HSE06 predicts that SnSi$_{23}$ (space group Pm$\bar{3}$n) has a calculated band gap of 0.00 eV.

HSE06 gives Ba$_{3}$Mn$_{2}$O$_{5}$F$_{2}$ (space group I4/mmm) a calculated band gap of 1.37 eV.